First-principles data

Within PBEsol on HSE06 geometries, Cu on the Si site in 3C-SiC (3C polytype, charge -1, spin 1, about C3v symmetry, nucleus: Si with 4 C at 1.82 to 1.90 Å, 3.03 Å from the atom with the most spin, mean of 3 alike) (remark: the isotropic part lacks core polarization) is found to have an isotropic ²⁹Si hyperfine coupling a of -4.44 MHz and an axial ²⁹Si hyperfine coupling b (A∥ = a + 2b) of -0.73 MHz.